HSE06 hybrid DFT run on Al2 O11 Te4 [#14] finished: atomic volume = 14.4 A^3/atom
r2SCAN+rVV10 run on Br3 I1 Nb1(101) surface [#71] finished: surface energy γ = 0.25 J/m^2
r2SCAN meta-GGA run on Ti2VC3 (titanium vanadium carbide) [#164] finished: K0 = 283 GPa
r2SCAN meta-GGA run on scheelite-type KTcO4 [I41/a] finished: theoretical density = 3.31 g/cc, decomposition energy ΔEd (compound minus competing phases) = -157 meV atom⁻¹, cohesion energy = 4.93 eV atom⁻¹